| formula | space group | system | functional | remark | result | measured |
|---|---|---|---|---|---|---|
| Ti₃Os₅Ge₂(1 0 1) slab | I4/m | - | r2SCAN | - | E_surf 2.8 J/m2 | - |
| NaLi2Sc5Co4 | P4/mmm | - | r2SCAN | - | shear modulus G 27 GPa; modulus of elasticity in tension 67 GPa | - |
| PbCdTeO6 | P312 | - | r2SCANh | - | magnetic moment per atom 0.0 μB per atom | - |
| La3Au3Sb4 | I-43d | - | r2SCAN+rVV10 | - | mean atomic volume 26 Å³ per atom | - |
| MoGa₃₁Sn₇Sb₁₆Te₈Se | Cm | - | r2SCAN+rVV10 | - | calculated density 5.50 g/cm3; energy above the convex hull of competing phases 92 meV per atom; atomization energy per atom 3.14 eV per atom; density of states at the Fermi level 0.06 per eV per atom | - |
| TiAl₈C₇ | R3̄m | - | HSE06 | - | calculated lowest direct bandgap 0.84 eV | - |
| Rh₂(TeO₃)₃ | Pnma | - | HSE06 | - | calculated energy gap 2.2 eV | - |
| Rb₂Ba₄Mn₅TeO₁₈ | R3̄m | - | r2SCAN+U | - | calculated density 5.86 g/cm3; energy above the convex hull of competing phases 38 meV per atom | - |
| HfRuTe4 | Pnma | (101) surface | r2SCAN+rVV10 | - | vacuum work function 4.9 eV | - |
| Rb₈H₃O | R3̄m | - | r2SCAN+rVV10 | - | sliding energy barrier 0.19 meV/Å^2; interlayer slip barrier (harder-to-shear interface if there are two) 0.19 meV/Å^2 | - |
| IrPO₄ | Cmcm | - | TASK | - | calculated offset of the lowest direct gap above the band gap from the TASK meta-GGA 0.06 eV | - |
| La₉In₃C₂ | P3̄m1 | - | r2SCAN+rVV10 | - | E_f -0.5 eV per atom | - |
| Cu₂₄AsSe₉S₂ | P1 | - | r2SCAN | - | E_f -0.1 eV per atom | - |
| KIn₃Ga₂O₈ | R3̄m | - | HSE06 | - | calculated lowest direct bandgap 3.41 eV | - |
| NiPSe | Pbca | - | r2SCAN | - | calculated energy gap 0.0 eV | - |
| CoAlO₃ | R3̄ | - | DD-r2SCANH | - | DD-r2SCANH minimum direct gap minus fundamental gap 0.00 eV | - |
| ZrIrPt₂(2 1 2) slab | P4/mmm | - | r2SCAN | - | E_surf 2.5 J/m2 | - |
| Al3F11 | C2/c | (010) surface | r2SCAN | - | ionization energy 10.5 eV | - |
| TaNbSi | Fmmm | - | r2SCAN | - | calculated energy gap 0.0 eV | - |
| LaBi₁₅W₈O₄₈ | P1 | - | r2SCAN+rVV10 | - | mean atomic volume 13 Å³ per atom | - |
| ordered ZnSn₀.₅Si₀.₅P₂ | I4̄ | - | r2SCAN | - | magnetic moment per atom 0.0 μB per atom | - |
| ZrMnSi | P-62m | - | r2SCAN | - | E_f -0.8 eV per atom | - |
| GeSi₄H₂Br | C2/m | - | r2SCAN+rVV10 | - | E_f -0.1 eV per atom | - |
| magnesium silicon diphosphide | Pna2₁ | - | a search for surface states (r2SCAN) | may differ on a face or cut of like energy | calculated surface Eg with a semi-local functional 1.81 eV | - |
| TiRh₃Al₂ | Immm | - | r2SCAN | - | mean atomic volume 14 Å³ per atom | - |
| IrPd₂₀AgGe₈Te₆ | Cm | - | r2SCAN | - | magnetic moment per atom 0.0 μB per atom | - |
| SrCo₂Al₉ | P6/mmm | - | r2SCAN | - | bulk modulus B0 91 GPa | - |
| cubic hafnium tungstate | - | - | HSE06 | - | calculated energy gap 5.5 eV | - |
| 1T-TiTe2 | P-3m1 | - | r2SCAN+D4 | - | calculated density 6.06 g/cm3; energy above the convex hull of competing phases -35 meV per atom; density of states at the Fermi level 0.41 per eV per atom | density 6.34 g/cm³ (hexagonal) |
| Li3Ta8Os3Ir5Sn5Ge3 | Pmm2 | - | r2SCAN | - | electronic dielectric permittivity εel (r2SCAN meta-GGA) 17.73 | - |
| Tc₃Co(101̄0) slab | P6₃/mmc | - | r2SCAN | - | E_surf 2.7 J/m2 | - |
| MgV₃O₄ | I4/mmm | - | r2SCAN+U | - | shear modulus G 108 GPa; modulus of elasticity in tension 270 GPa | - |